Computed values

| Compound | System | Theory | Shortest bond from adsorbate C to surface Y [Å] | Shortest bond from adsorbate Ga to surface O [Å] | Largest change in Ga-C bond length on adsorption [Å] | Largest change in C-H bond length on adsorption [Å] |
|---|---|---|---|---|---|---|
| GaMe3 adsorbed on bare bixbyite Y2O3(111) | coverage 0.52 × 10¹⁴ cm⁻², molecular state | r2SCAN+rVV10 | 2.77 | 1.94 | 0.086 | 0.012 |